Relaxed structures from a DFT study of Ga on Si's site near the interface of Si3N4 on the polar faces of Al0.25Ga0.75N

They can include metastable forms and reference structures, such as a clean host or a free molecule. Learned potentials proposed many of the starting structures, and made any amorphous part.

A periodic cell (Al20Ga56H21N146Si49, net moment 1 μB), relaxed in r2SCAN:
292
Lattice="11.4786 0 0 -0.4415 11.4701 0 -0.3003 -0.2072 23.7841" pbc="T T T"
H 7.249 10.336 0.026
N 10.196 1.196 0.48
N 0.027 6.615 0.563
N 9.162 4.402 0.688
N 6.989 1.981 0.786
N 3.829 2.72 0.841
N 6.08 5.027 0.761
N 2.124 8.897 0.842
N 10.562 9.676 0.818
N 4.314 11.094 0.81
N 1.638 0.415 0.947
N 0.741 3.515 0.851
N 3.095 5.806 0.943
N 8.298 7.37 0.919
N 5.239 8.045 0.907
N 7.466 10.426 1.009
Ga 8.74 2.495 1.247
Ga 10.133 7.855 1.335
Al 9.249 10.965 1.31
Ga 6.542 0.284 1.444
Ga 3.357 0.9 1.448
Al 0.402 1.672 1.36
Ga 5.688 3.19 1.398
Ga 10.94 4.864 1.411
Ga 7.826 5.572 1.442
Al 4.757 6.271 1.445
Ga 1.785 7.048 1.374
Al 0.839 10.186 1.411
Ga 2.572 4.099 1.458
Ga 6.983 8.635 1.538
Ga 3.899 9.334 1.498
N 9.229 10.938 3.228
N 0.358 1.753 3.274
N 8.79 2.515 3.254
N 10.962 4.844 3.319
N 10.102 7.843 3.292
N 0.862 10.077 3.322
N 6.531 0.211 3.384
N 3.49 0.958 3.39
N 5.663 3.323 3.355
N 2.575 4.058 3.404
N 7.823 5.548 3.365
N 4.824 6.331 3.367
N 1.735 7.114 3.37
N 6.948 8.615 3.447
N 3.897 9.322 3.422
Ga 1.684 0.445 3.921
Ga 10.098 1.242 3.941
Ga 6.999 2.019 3.936
Al 3.042 5.831 3.921
Ga 10.548 9.65 3.927
Ga 3.903 2.758 3.988
Ga 0.804 3.517 3.966
Ga 9.199 4.287 3.952
Al 6.087 5.059 3.971
Ga -0.033 6.61 3.989
Ga 8.331 7.343 3.972
Al 5.217 8.08 4.01
Al 2.138 8.857 3.994
Ga 7.46 10.435 3.968
Ga 4.345 11.146 4.034
N 3.002 5.846 5.845
N 1.697 0.464 5.891
N 10.1 1.231 5.892
N 6.992 1.964 5.904
N 3.9 2.756 5.928
N 0.778 3.547 5.919
N 9.255 4.303 5.9
N 6.111 5.046 5.855
N -0.027 6.561 5.939
N 8.34 7.362 5.907
N 5.196 8.132 5.889
N 2.168 8.855 5.895
N 10.54 9.655 5.877
N 7.428 10.459 5.918
N 4.374 11.133 5.984
Al 6.554 0.217 6.527
Ga 8.766 2.503 6.513
Ga 5.673 3.264 6.533
Ga 2.573 4.054 6.52
Al 10.986 4.805 6.518
Ga 7.877 5.561 6.495
Ga 4.778 6.322 6.511
Al 1.725 7.098 6.486
Ga 10.117 7.877 6.526
Ga 6.983 8.646 6.498
Al 3.898 9.369 6.517
Ga 0.835 10.148 6.545
Ga 9.216 10.92 6.54
Ga 3.457 0.969 6.558
Ga 0.388 1.742 6.556
N 6.547 0.222 8.429
N 10.998 4.794 8.413
N 7.834 5.559 8.43
N 1.733 7.098 8.374
N 6.957 8.63 8.44
N 3.933 9.334 8.405
N 3.43 1.008 8.519
N 0.425 1.707 8.525
N 8.766 2.508 8.453
N 5.639 3.289 8.49
N 2.619 4.01 8.48
N 4.836 6.318 8.468
N 10.114 7.917 8.466
N 0.854 10.197 8.516
N 9.221 10.921 8.489
Ga 9.207 4.317 9.027
Al 6.116 5.038 9.048
Ga -0.034 6.607 9.016
Ga 8.325 7.364 9.011
Al 5.235 8.092 9.014
Ga 10.096 1.242 9.108
Ga 6.99 2.004 9.088
Al 3.906 2.762 9.099
Ga 0.849 3.523 9.129
Ga 3.031 5.818 9.081
Ga 2.162 8.862 9.097
Ga 7.438 10.413 9.077
Ga 4.319 11.142 9.052
Al 1.726 0.461 9.16
Ga 10.567 9.698 9.184
N 9.204 4.321 10.949
N 6.14 5.008 10.942
N -0.013 6.648 10.937
N 8.358 7.387 10.919
N 5.231 8.088 10.896
N 3.913 2.772 10.999
N 2.977 5.846 11.027
N 7.444 10.418 11.037
N 4.277 11.061 10.99
N 1.698 0.466 11.082
N 10.081 1.306 11.05
N 7.051 1.989 11.06
N 0.829 3.506 11.129
N 2.193 8.811 11.06
N 10.568 9.762 11.2
Ga 10.976 4.875 11.525
Ga 4.794 6.282 11.549
Ga 6.478 0.174 11.578
Al 0.364 1.717 11.649
Al 8.797 2.588 11.577
Ga 5.68 3.237 11.626
Ga 7.872 5.628 11.582
Al 1.676 7.073 11.643
Ga 10.11 7.909 11.6
Ga 6.998 8.603 11.554
Al 3.949 9.277 11.566
Ga 3.486 0.974 11.703
Ga 2.616 4.065 11.777
Ga 0.955 10.129 11.845
Ga 9.143 11.036 11.753
H 0.248 1.527 13.228
H 3.734 1.128 13.279
N 6.113 0.018 13.41
N 8.95 2.961 13.383
N 5.012 6.126 13.45
N 6.999 8.294 13.441
N 10.806 5.213 13.453
N 8.085 5.781 13.497
N 1.401 7.159 13.515
N 10.007 7.827 13.496
N 4.092 8.731 13.493
N 5.587 3.153 13.725
N 2.966 4.291 13.656
N 9.04 0.019 13.781
N 1.574 9.85 13.768
H 6.561 3.403 13.938
H -0.005 4.544 13.869
Si 9.159 4.578 13.936
H 4.291 9.667 13.886
Si 8.409 7.425 14.008
Si 5.507 7.635 14.034
Si -0.201 6.853 14.119
Si 4.569 4.67 14.211
Si 2.411 8.37 14.206
H 0.464 2.659 14.298
H 9.343 10.997 14.349
Si 5.624 1.35 14.436
Si 6.985 11.191 14.462
Si 8.854 1.734 14.559
N 0.567 3.403 15.002
N 7.275 1.39 15.141
Si 2.185 3.91 15.113
Si 0.862 10.566 15.091
N 1.521 0.776 15.369
N 10.613 10.666 15.487
N 9.219 4.335 15.605
N 3.356 2.73 15.705
N 5.722 7.639 15.743
N 8.48 7.855 15.717
N 4.672 0.471 15.751
N 10.108 1.853 15.764
N 6.636 10.184 15.77
N -0.368 6.8 15.879
N 2.892 7.978 15.853
Si 10.633 3.47 16.028
N 4.711 4.825 15.951
Si -0.104 0.8 16.124
Si 3.014 1.159 16.128
H 9.057 5.128 16.211
N 1.968 5.294 16.239
Si 7.05 8.588 16.297
Si 4.381 7.905 16.721
N 1.176 9.904 16.659
Si 5.311 10.878 16.732
Si 4.529 3.329 16.832
Si 9.807 7.578 16.764
H 6.421 2.064 16.944
Si 0.512 5.772 17.027
Si 3.453 5.383 17.066
Si -0.426 10.169 17.104
N 4.323 9.54 17.288
N -0.381 4.214 17.473
N 5.678 2.352 17.587
H 6.816 6.04 17.693
Ga 2.454 9.191 17.674
N -0.161 0.291 17.847
N 2.584 1.317 17.785
N 10.249 8.917 17.819
N 9.404 6.414 17.947
N 6.828 0.11 18.04
N 4.03 6.71 17.953
N 7.079 8.765 18.015
N 3.473 3.985 18.05
H 1.976 0.602 18.159
H 8.754 2.138 18.481
N 0.62 6.76 18.476
Si 7.928 5.984 18.655
Si 7.362 10.355 18.75
Si 2.666 2.7 18.791
Si 10.065 3.884 18.905
Si 5.872 1.262 19.021
N 9.647 2.204 18.963
N 8.352 4.418 19.201
Si 10.572 6.504 19.232
Si 10.357 0.679 19.267
N 8.966 10.675 19.379
N 2.076 8.816 19.473
Si 10.106 9.298 19.537
Si 6.495 8.123 19.58
Si 4.253 6.275 19.687
N 4.948 -0.113 19.826
N 1.309 3.005 19.837
N 10.933 4.965 19.939
Si 1.578 7.247 19.911
N 3.834 2.259 19.951
N 5.409 4.893 20.009
N 7.494 6.857 20.105
N 4.883 7.921 20.139
N 6.39 2.462 20.234
N 2.554 5.835 20.171
N 9.904 7.753 20.183
N 6.632 9.746 20.189
Si 7.105 4.027 20.294
N 2.124 0.294 20.416
Si 1.123 4.629 20.488
Si 4.883 3.359 20.608
N -0.092 9.888 20.591
Si 1.666 10.045 20.612
Si 3.761 0.714 20.674
Si 4.766 9.72 20.709
Si 1.116 1.585 20.929
N 10.97 0.952 20.997
H -0.466 10.729 21.045
Si 8.693 7.361 21.33
H 0.139 8.211 21.448
N 0.675 7.341 21.498
N 3.134 9.886 21.655
Si 7.266 10.087 21.783
N 8.364 0.276 22.027
N 7.331 4.309 22.035
N 0.757 4.809 22.2
N 9.528 6.011 22.232
N 8.207 8.735 22.183
N 4.088 0.956 22.344
N 4.484 3.653 22.259
N 5.543 10.152 22.292
H 7.561 0.811 22.383
Si 9.796 1.254 22.378
N 1.658 2.287 22.413
N 10.091 3.029 22.392
H 5.463 6.141 22.387
Si -0.189 6.214 22.538
Si 8.939 4.392 22.697
Si 5.75 4.75 22.79
Si 3.415 2.415 22.907
Si 0.356 3.336 22.914
Si 4.067 10.846 22.854
H 1.909 8.671 23.605
H 10.213 9.444 23.577
H 7.944 7.326 23.692
H 4.966 7.901 23.67

A periodic cell (Al20Ga56H21N146Si49, net moment 1 μB), relaxed in r2SCAN:
292
Lattice="11.4786 0 0 -0.4415 11.4701 0 -0.3003 -0.2072 23.7841" pbc="T T T"
H 7.239 10.34 0.044
N 10.188 1.19 0.483
N 0.011 6.594 0.553
N 9.145 4.399 0.696
N 6.988 1.977 0.778
N 3.839 2.694 0.817
N 6.046 5.016 0.75
N 10.551 9.668 0.819
N 0.727 3.503 0.855
N 3.08 5.794 0.933
N 8.277 7.363 0.919
N 5.219 8.045 0.926
N 2.108 8.886 0.879
N 4.309 11.119 0.875
N 1.63 0.405 0.958
N 7.449 10.425 1.026
Ga 8.736 2.491 1.25
Ga 10.115 7.844 1.324
Al 9.238 10.958 1.309
Al 0.389 1.662 1.363
Ga 5.684 3.179 1.399
Ga 2.567 4.083 1.437
Ga 10.928 4.857 1.411
Ga 7.802 5.57 1.433
Al 4.736 6.27 1.446
Ga 1.768 7.038 1.365
Al 0.826 10.174 1.424
Ga 6.539 0.293 1.469
Ga 3.338 0.901 1.482
Ga 6.968 8.629 1.545
Ga 3.879 9.331 1.524
N 9.214 10.933 3.228
N 0.342 1.748 3.274
N 8.775 2.512 3.254
N 10.946 4.837 3.316
N 10.086 7.836 3.284
N 0.843 10.074 3.333
N 6.523 0.214 3.4
N 3.473 0.96 3.41
N 5.65 3.318 3.352
N 2.564 4.049 3.387
N 7.803 5.542 3.357
N 4.807 6.326 3.365
N 1.719 7.104 3.367
N 3.885 9.321 3.443
N 6.933 8.613 3.453
Ga 1.664 0.441 3.926
Ga 10.08 1.237 3.939
Ga 6.988 2.02 3.947
Ga 9.182 4.285 3.948
Al 3.025 5.823 3.912
Ga 10.528 9.643 3.922
Ga 3.89 2.761 3.991
Ga 0.791 3.514 3.956
Al 6.071 5.056 3.969
Ga -0.05 6.604 3.981
Ga 8.315 7.337 3.965
Al 5.204 8.075 4.014
Al 2.121 8.849 3.991
Ga 7.447 10.431 3.972
Ga 4.334 11.146 4.04
N 2.986 5.839 5.836
N 1.679 0.464 5.89
N 10.079 1.229 5.888
N 6.976 1.964 5.91
N 3.887 2.758 5.927
N 0.762 3.548 5.907
N 9.235 4.3 5.896
N 6.095 5.042 5.853
N -0.05 6.556 5.929
N 8.319 7.355 5.899
N 5.183 8.126 5.89
N 2.15 8.849 5.89
N 10.515 9.65 5.871
N 7.41 10.456 5.92
N 4.361 11.134 5.984
Al 6.539 0.216 6.53
Ga 3.445 0.969 6.547
Ga 0.367 1.744 6.541
Ga 8.75 2.503 6.515
Ga 5.658 3.264 6.537
Ga 2.554 4.051 6.515
Al 10.966 4.8 6.511
Ga 7.86 5.558 6.495
Ga 4.761 6.317 6.505
Al 1.704 7.088 6.468
Ga 10.093 7.87 6.516
Ga 6.97 8.642 6.495
Al 3.884 9.368 6.505
Ga 0.813 10.144 6.525
Ga 9.196 10.918 6.535
N 6.533 0.224 8.433
N 10.973 4.788 8.406
N 7.816 5.557 8.431
N 1.705 7.084 8.35
N 6.944 8.63 8.437
N 3.921 9.339 8.389
N 3.419 1.011 8.502
N 0.4 1.714 8.502
N 8.749 2.508 8.456
N 5.625 3.29 8.493
N 2.598 4.006 8.473
N 4.818 6.316 8.461
N 10.082 7.908 8.453
N 0.828 10.196 8.488
N 9.196 10.922 8.483
Ga 9.186 4.317 9.035
Al 6.099 5.039 9.049
Ga -0.065 6.601 8.999
Ga 8.299 7.36 9.022
Al 5.22 8.096 8.997
Ga 2.142 8.854 9.041
Ga 4.304 11.147 9.047
Al 1.707 0.469 9.112
Ga 10.081 1.239 9.099
Ga 6.976 2.005 9.094
Al 3.89 2.762 9.094
Ga 0.827 3.522 9.122
Ga 3.01 5.816 9.062
Ga 7.417 10.411 9.082
Ga 10.539 9.688 9.153
N 6.121 5.017 10.945
N -0.06 6.642 10.916
N 8.321 7.38 10.935
N 5.215 8.102 10.874
N 1.678 0.484 11.005
N 10.071 1.296 11.044
N 3.9 2.776 10.992
N 9.181 4.319 10.961
N 2.953 5.852 11.004
N 2.169 8.801 10.981
N 7.423 10.417 11.05
N 4.266 11.072 10.989
N 7.043 1.997 11.069
N 0.808 3.505 11.126
N 10.536 9.746 11.157
Ga 10.955 4.874 11.528
Ga 4.771 6.305 11.519
Al 3.911 9.283 11.509
Ga 6.463 0.183 11.59
Al 0.36 1.707 11.631
Al 8.8 2.58 11.585
Ga 5.664 3.244 11.614
Ga 7.85 5.623 11.614
Al 1.634 7.079 11.585
Ga 10.073 7.906 11.607
Ga 6.968 8.601 11.574
Ga 3.449 0.972 11.695
Ga 0.926 10.15 11.707
Ga 9.138 11.021 11.728
Ga 2.6 4.072 11.757
H 0.302 1.45 13.212
H 3.609 1.118 13.256
N 6.163 0.099 13.44
N 9.052 2.923 13.389
N 4.996 6.187 13.413
N 1.336 7.201 13.443
N 4.033 8.755 13.428
N 10.803 5.223 13.462
N 8.072 5.747 13.546
N 9.941 7.832 13.508
N 6.95 8.304 13.477
N 1.574 9.944 13.524
N 2.958 4.333 13.626
N 5.616 3.213 13.745
N 9.099 -0.029 13.815
H 4.207 9.687 13.838
H 6.582 3.524 13.914
H 0.005 4.559 13.868
Si 9.184 4.552 13.958
Si 5.42 7.7 14.039
Si -0.238 6.877 14.109
Si 8.351 7.419 14.055
Si 2.32 8.452 14.056
Si 4.545 4.75 14.169
H 0.532 2.605 14.299
H 9.367 10.893 14.337
Si 5.758 1.45 14.471
Si 7.022 11.214 14.499
Si 8.984 1.701 14.578
Si 0.974 10.551 14.941
N 0.609 3.375 14.975
Si 2.194 3.96 15.097
N 7.392 1.431 15.163
N 1.64 0.704 15.442
N 9.265 4.241 15.618
N 10.86 10.509 15.633
N 3.394 2.812 15.692
N 4.788 0.647 15.782
N 10.235 1.747 15.804
N 5.447 7.848 15.751
N 8.377 7.873 15.771
N 2.556 8.401 15.787
N 4.673 4.989 15.889
N -0.398 6.833 15.862
N 6.661 10.282 15.856
Si 10.712 3.402 16.034
Si 3.118 1.224 16.109
Si -0.004 0.645 16.225
H 9.119 5.027 16.241
N 1.951 5.32 16.223
N 1.53 9.403 16.166
Si 6.913 8.629 16.336
H 6.661 2.405 16.707
Si 4.599 3.499 16.725
Si 4.063 8.218 16.737
Si 9.808 7.66 16.759
Si 5.33 11.005 16.785
Si 3.427 5.489 17.044
Si 0.504 5.813 17.014
Si 0.143 9.937 17.184
N 4.296 9.771 17.334
N 5.957 2.738 17.38
N -0.348 4.231 17.453
H 6.856 6.072 17.634
N 2.685 1.307 17.784
N 10.467 8.913 17.843
N 0.129 0.241 17.924
N 9.445 6.472 17.932
N 3.885 6.859 17.928
H 1.783 0.837 17.98
N 3.584 4.05 18.035
N 6.989 8.846 18.041
N 6.71 0.277 18.178
H 9.004 2.097 18.171
N 0.65 6.767 18.484
Ga 2.834 10.174 18.456
Si 7.963 6.056 18.608
Si 6.066 1.771 18.803
Si 2.854 2.698 18.755
Si 7.323 10.442 18.822
N 9.752 2.199 18.855
Si 10.102 3.906 18.881
Si 10.466 0.678 19.226
N 8.421 4.507 19.203
Si 10.6 6.52 19.245
N 9.002 10.735 19.271
Si 10.117 9.329 19.516
Si 6.453 8.194 19.618
N 4.253 2.048 19.677
Si 4.213 6.279 19.655
N 2.1 8.841 19.713
N 1.6 2.997 19.91
N 11.008 4.938 19.92
Si 1.58 7.259 19.914
N 4.119 10.732 19.892
N 5.407 4.912 19.993
N 7.46 6.869 20.071
N 6.58 2.618 20.202
N 2.563 5.837 20.187
N 4.855 7.841 20.238
N 9.87 7.778 20.174
N 6.747 9.748 20.232
Si 7.152 4.245 20.308
N 2.163 0.271 20.515
Si 1.21 4.631 20.494
Si 3.858 0.581 20.599
Si 4.999 3.332 20.587
N -0.173 9.904 20.714
Si 1.576 10.01 20.867
N 10.988 1.012 20.969
Si 1.169 1.573 20.955
Si 4.366 9.392 20.96
H -0.559 10.757 21.124
Si 8.666 7.36 21.328
H 0.081 8.154 21.443
N 0.629 7.292 21.479
Si 7.189 10.02 21.825
N 8.34 0.226 22.068
N 7.306 4.41 22.06
N 2.911 9.692 22.067
N 4.481 3.578 22.196
N 0.771 4.777 22.198
N 9.525 5.991 22.208
N 4.162 0.904 22.271
N 8.131 8.661 22.259
N 5.421 9.995 22.324
H 7.558 0.779 22.444
Si 9.773 1.246 22.373
N 10.062 3.023 22.401
H 5.316 6.118 22.382
N 1.662 2.251 22.456
Si -0.201 6.176 22.524
Si 8.925 4.4 22.713
Si 5.699 4.755 22.786
Si 3.425 2.343 22.888
Si 0.35 3.315 22.919
Si 4.009 10.796 22.939
H 1.944 8.714 23.644
H 10.215 9.44 23.578
H 7.92 7.365 23.693
H 4.945 7.927 23.692

A periodic cell (Al20Ga56H21N146Si49, charge +1), relaxed in r2SCAN:
292
Lattice="11.4786 0 0 -0.4415 11.4701 0 -0.3003 -0.2072 23.7841" pbc="T T T"
H 7.246 10.336 0.027
N 10.197 1.197 0.478
N 0.028 6.616 0.562
N 9.163 4.402 0.687
N 6.989 1.98 0.782
N 3.83 2.721 0.841
N 6.081 5.027 0.761
N 2.125 8.898 0.84
N 10.563 9.677 0.817
N 4.313 11.095 0.808
N 0.741 3.516 0.851
N 8.297 7.37 0.919
N 5.239 8.046 0.905
N 1.638 0.419 0.954
N 3.092 5.805 0.957
N 7.466 10.426 1.008
Ga 8.738 2.496 1.251
Ga 10.131 7.858 1.338
Al 9.248 10.964 1.312
Ga 6.544 0.284 1.447
Al 0.397 1.677 1.364
Ga 5.689 3.19 1.402
Ga 10.938 4.865 1.414
Ga 7.828 5.573 1.446
Al 4.765 6.274 1.447
Ga 1.778 7.055 1.379
Al 0.838 10.183 1.412
Ga 3.363 0.901 1.452
Ga 2.569 4.09 1.464
Ga 6.983 8.635 1.541
Ga 3.9 9.334 1.499
N 9.229 10.938 3.229
N 0.359 1.753 3.274
N 8.79 2.515 3.254
N 10.962 4.843 3.32
N 10.102 7.843 3.293
N 0.862 10.078 3.32
N 6.531 0.211 3.384
N 3.489 0.959 3.391
N 5.663 3.322 3.357
N 2.575 4.06 3.406
N 7.823 5.548 3.366
N 4.821 6.33 3.366
N 1.736 7.113 3.37
N 6.947 8.615 3.448
N 3.898 9.323 3.421
Ga 1.684 0.446 3.926
Ga 10.097 1.24 3.943
Ga 7 2.018 3.94
Al 3.042 5.831 3.929
Ga 10.547 9.651 3.928
Ga 3.905 2.758 3.991
Ga 0.803 3.517 3.969
Ga 9.198 4.287 3.955
Al 6.087 5.058 3.973
Ga -0.035 6.609 3.991
Ga 8.331 7.344 3.974
Al 5.217 8.081 4.011
Al 2.139 8.859 3.995
Ga 7.459 10.434 3.97
Ga 4.346 11.146 4.036
N 3.002 5.845 5.849
N 1.697 0.463 5.894
N 10.101 1.231 5.894
N 6.992 1.963 5.906
N 3.899 2.755 5.931
N 0.779 3.546 5.921
N 9.255 4.302 5.902
N 6.109 5.045 5.857
N -0.027 6.56 5.94
N 8.339 7.361 5.908
N 5.196 8.131 5.89
N 2.167 8.854 5.895
N 10.54 9.655 5.877
N 7.428 10.458 5.919
N 4.373 11.133 5.985
Al 6.553 0.216 6.527
Ga 8.766 2.502 6.514
Ga 5.673 3.263 6.535
Ga 2.573 4.053 6.522
Al 10.986 4.804 6.519
Ga 7.877 5.56 6.495
Ga 4.779 6.322 6.513
Al 1.724 7.097 6.488
Ga 10.117 7.877 6.524
Ga 6.983 8.646 6.498
Al 3.898 9.368 6.518
Ga 0.835 10.148 6.545
Ga 9.216 10.919 6.539
Ga 3.458 0.967 6.56
Ga 0.388 1.74 6.557
N 6.546 0.22 8.431
N 10.998 4.792 8.415
N 7.834 5.557 8.431
N 1.733 7.096 8.377
N 6.957 8.629 8.44
N 3.932 9.332 8.407
N 3.43 1.007 8.523
N 0.425 1.706 8.528
N 8.766 2.506 8.456
N 5.638 3.288 8.494
N 2.618 4.009 8.485
N 4.835 6.316 8.471
N 10.113 7.915 8.466
N 0.853 10.196 8.517
N 9.221 10.921 8.49
Ga 9.206 4.316 9.024
Al 6.116 5.037 9.046
Ga -0.035 6.606 9.014
Ga 8.324 7.364 9.007
Al 5.235 8.092 9.013
Ga 10.097 1.24 9.107
Ga 6.99 2.001 9.086
Al 3.905 2.76 9.099
Ga 0.848 3.521 9.127
Ga 3.031 5.817 9.078
Ga 2.162 8.861 9.094
Ga 7.438 10.412 9.073
Ga 4.319 11.14 9.051
Al 1.726 0.459 9.16
Ga 10.566 9.696 9.179
N 9.204 4.319 10.949
N 6.139 5.008 10.944
N -0.014 6.646 10.937
N 8.357 7.386 10.918
N 5.23 8.086 10.897
N 3.911 2.771 11.006
N 2.979 5.844 11.033
N 7.444 10.416 11.036
N 4.275 11.058 10.992
N 1.699 0.463 11.087
N 10.083 1.305 11.054
N 7.05 1.985 11.062
N 0.829 3.504 11.136
N 2.192 8.808 11.059
N 10.567 9.759 11.199
Ga 10.973 4.875 11.519
Ga 4.797 6.282 11.541
Ga 6.998 8.603 11.549
Ga 6.478 0.169 11.574
Al 0.365 1.713 11.65
Al 8.797 2.586 11.574
Ga 5.683 3.235 11.617
Ga 7.874 5.628 11.573
Al 1.674 7.074 11.638
Ga 10.109 7.908 11.595
Al 3.947 9.273 11.567
Ga 3.488 0.968 11.702
Ga 9.143 11.033 11.745
Ga 2.616 4.064 11.764
Ga 0.953 10.122 11.836
H 0.259 1.521 13.237
H 3.746 1.128 13.283
N 6.112 0.01 13.41
N 8.947 2.96 13.383
N 6.997 8.297 13.44
N 10.799 5.212 13.451
N 8.079 5.783 13.495
N 5.014 6.124 13.452
N 1.401 7.151 13.513
N 10.004 7.823 13.495
N 4.087 8.722 13.494
N 5.587 3.152 13.73
N 2.971 4.304 13.671
N 9.038 0.018 13.779
N 1.559 9.821 13.773
H 6.564 3.399 13.934
H -0.014 4.54 13.863
Si 9.153 4.577 13.934
H 4.281 9.657 13.892
Si 8.404 7.427 14.008
Si 5.504 7.645 14.034
Si -0.205 6.847 14.118
Si 4.591 4.668 14.222
Si 2.416 8.347 14.24
H 0.455 2.659 14.293
H 9.34 10.995 14.343
Si 5.631 1.347 14.426
Si 6.986 11.187 14.461
Si 8.851 1.731 14.553
N 0.559 3.4 15.002
N 7.273 1.389 15.137
Si 2.169 3.917 15.129
Si 0.852 10.558 15.084
N 1.525 0.766 15.375
N 10.609 10.667 15.491
N 9.212 4.338 15.604
N 3.345 2.739 15.698
N 5.718 7.647 15.742
N 8.479 7.856 15.719
N 4.68 0.484 15.757
N 10.101 1.854 15.764
N 6.641 10.188 15.777
N -0.365 6.801 15.879
N 2.88 7.951 15.863
Si 10.622 3.471 16.029
N 4.721 4.827 15.957
Si -0.114 0.802 16.125
Si 3.026 1.159 16.12
H 9.048 5.132 16.208
N 1.964 5.272 16.259
Si 7.048 8.588 16.299
Si 4.368 7.931 16.706
N 1.183 9.927 16.663
Si 5.32 10.88 16.747
Si 4.523 3.339 16.835
Si 9.809 7.58 16.763
H 6.415 2.067 16.948
Si 0.505 5.773 17.033
Si 3.462 5.408 17.066
Si -0.426 10.178 17.11
N 4.341 9.559 17.31
N -0.389 4.214 17.474
N 5.655 2.332 17.581
H 6.82 6.043 17.689
Ga 2.466 9.174 17.654
N -0.153 0.299 17.849
N 2.576 1.336 17.773
N 10.26 8.918 17.82
N 9.41 6.421 17.95
N 6.844 0.123 18.045
N 4.043 6.726 17.955
N 7.085 8.767 18.017
H 1.913 0.648 18.112
N 3.475 4 18.051
H 8.748 2.136 18.494
N 0.621 6.759 18.478
Si 7.932 5.989 18.652
Si 2.668 2.713 18.794
Si 7.368 10.359 18.753
Si 10.064 3.884 18.908
Si 5.875 1.254 19.029
N 9.648 2.205 18.965
N 8.356 4.424 19.202
Si 10.574 6.506 19.238
Si 10.359 0.683 19.275
N 8.974 10.676 19.376
N 2.076 8.818 19.46
Si 10.109 9.302 19.539
Si 6.496 8.128 19.582
Si 4.259 6.287 19.686
N 4.957 -0.108 19.83
N 1.315 3.01 19.84
N 3.842 2.26 19.942
N 10.94 4.966 19.939
Si 1.583 7.25 19.911
N 5.415 4.9 20.006
N 7.499 6.863 20.103
N 4.888 7.925 20.148
N 6.393 2.475 20.217
N 2.56 5.839 20.17
N 9.903 7.758 20.184
N 6.638 9.75 20.191
Si 7.108 4.04 20.295
N 2.127 0.299 20.405
Si 1.131 4.635 20.492
Si 4.882 3.367 20.604
N -0.087 9.89 20.586
Si 1.673 10.048 20.601
Si 3.763 0.717 20.672
Si 4.769 9.72 20.711
Si 1.119 1.587 20.929
N 10.973 0.952 20.998
H -0.463 10.726 21.049
Si 8.693 7.362 21.337
H 0.143 8.215 21.448
N 0.673 7.342 21.494
N 3.136 9.891 21.646
Si 7.266 10.09 21.786
N 8.364 0.28 22.025
N 7.333 4.31 22.034
N 0.761 4.812 22.202
N 9.531 6.011 22.229
N 8.209 8.738 22.185
N 4.087 0.958 22.341
N 4.486 3.653 22.255
N 5.543 10.155 22.291
H 7.564 0.81 22.393
Si 9.797 1.256 22.383
N 1.659 2.287 22.414
N 10.095 3.031 22.389
H 5.462 6.139 22.385
Si -0.187 6.216 22.541
Si 8.941 4.392 22.699
Si 5.752 4.75 22.793
Si 3.417 2.416 22.908
Si 0.356 3.337 22.915
Si 4.068 10.848 22.853
H 1.909 8.671 23.603
H 10.211 9.444 23.577
H 7.942 7.324 23.693
H 4.967 7.902 23.669
